Simulation summary

With r²SCAN ΔSCF on r²SCAN+rVV10 geometries, we obtain for an N atom (in F5H5HfN3W; bonded to 2 H and Hf) of the adsorbed product of the step Hf-N-H* + WF6 → Hf-N-WF5* + HF (earlier: HfCl4 binds at N-H and loses Cl as HCl, then NH3 replaces the grafted group's Cl with NH2, releasing HCl (three times)) on β-Si3N4(0001) with 6.0 NH2 and 6.0 NH per nm² (coverage 0.67 per nm²) (remark: not checked against measurements; the product may have lower forms) a N 1s CLS relative to N coordinated to 3 H in an isolated NH3 molecule of -4.47 eV, a N 1s initial-state shift vs. N bound to 3 H in NH3(g) of -1.67 eV and a N 1s final-state shift (screening part only) vs. N bonded to 3 H in NH3(g) of -2.80 eV.

With PBEsol ΔSCF on r²SCAN+rVV10 geometries, we obtain for an N atom (bonded to 2 C, and to Si of the surface) of intact adsorbed imidazole on a-SiO2 (4.1 F/nm²) (θ = 0.69 nm⁻²) (remark: not checked against measurements; one small patch, and a learned potential made the glass; the surface is metastable, as it has a lower form) a core-level N 1s binding-energy shift (relative to N bonded to 2 C in gaseous imidazole) of 2.28 eV.